First-principles data

At the HSEsol level, TiHf$_{5}$N$_{5}$ (100) in C2/m, #12 (thickness t = 9.4 Å) shows an average DOS within approximately ±0.2 eV of the Fermi level of 0.351 states/eV per atom.
According to LDA, a (110) film of MgZrZn2 (about 12 Å thick, with Hf for the outermost Mg) has an average DOS within approximately ±0.2 eV of the Fermi level of 0.707 states/eV per atom.
According to HSE06, the (100) surface of HfTaNb in I4mm (5.0 Å film) (remark: doubtful) has an average DOS within approximately ±0.2 eV of the Fermi level of 0.758 states/eV per atom.
At the r²SCAN level, AlGa$_{2}$Sr$_{2}$ (010) in C2/m, #12 (thickness t = 4.6 Å) (remark: doubtful) shows an average DOS within approximately ±0.2 eV of the Fermi level of 0.387 states/eV per atom.
According to HSE06, the (100) surface of CoSn4 in P4/nbm (12.4 Å film) (remark: doubtful) has an average DOS within approximately ±0.2 eV of the Fermi level of 0.327 states/eV per atom.
According to PBEsol, AlPt$_{2}$ScCa in I$\bar{4}$m2, #119 has an average DOS within approximately ±0.2 eV of the Fermi level of 0.543 states/eV per atom, a Voigt–Reuss–Hill shear modulus of 26.70 GPa, a Hill Young's modulus E$_{H}$ of 73.75 GPa, a second-order elastic constant C$_{11}$ of 119.0 GPa, a second-order elastic constant C$_{12}$ of 89.61 GPa and a second-order elastic constant C$_{13}$ of 87.28 GPa.
At the r²SCAN level, Au$_{9}$Ti (010) in C2/m, #12 (thickness t = 4.0 Å) (remark: doubtful) shows an average DOS within approximately ±0.2 eV of the Fermi level of 0.476 states/eV per atom.
According to HSE06, Al$_{12}$Co (001) in Im$\bar{3}$, #204 (thickness t = 3.7 Å) (remark: doubtful: the k-mesh, or the interpolation on it, may be too coarse) has an average DOS within approximately ±0.2 eV of the Fermi level of 0.461 states/eV per atom.
At the r²SCAN level, the (010) surface of Hf3NbCN2 in Imm2 (4.5 Å film) shows an average DOS within approximately ±0.2 eV of the Fermi level of 0.419 states/eV per atom.
According to PBEsol, Au$_{2}$PdMg$_{8}$ (001) in Immm, #71 (thickness t = 6.2 Å) (remark: doubtful) has an average DOS within approximately ±0.2 eV of the Fermi level of 0.383 states/eV per atom.
According to HSE12s, a thin (110)-oriented layer of Ag$_{2}$Ta$_{3}$ (~7 Å thick, outermost Ag replaced by Au) (remark: doubtful) has an average DOS within approximately ±0.2 eV of the Fermi level of 0.575 states/eV per atom.
At the HSE06 level, Cr$_{2}$WTiN$_{2}$ (110) in P4mm, #99 (thickness t = 4.1 Å) shows an average DOS within approximately ±0.2 eV of the Fermi level of 0.354 states/eV per atom.
According to LDA, NbTaSc$_{2}$Ge$_{2}$ (001) in P$\bar{4}$m2, #115 (thickness t = 22.1 Å) has an average DOS within approximately ±0.2 eV of the Fermi level of 0.914 states/eV per atom.
At the r²SCAN level, a thin (10$\bar{1}$0)-oriented layer of ReBe$_{2}$ (~11 Å thick, outermost Be replaced by Ga) shows an average DOS within approximately ±0.2 eV of the Fermi level of 0.395 states/eV per atom.
According to vdW-DF3-opt1, Pd$_{2}$ScY (110) in Fm$\bar{3}$m, #225 (thickness t = 7.1 Å) has an average DOS within approximately ±0.2 eV of the Fermi level of 0.691 states/eV per atom.
According to PBEsol, Al$_{4}$GaAg$_{2}$ (11$\bar{2}$0) in R$\bar{3}$m, #166 (thickness t = 7.5 Å) (remark: doubtful) has an average DOS within approximately ±0.2 eV of the Fermi level of 0.308 states/eV per atom.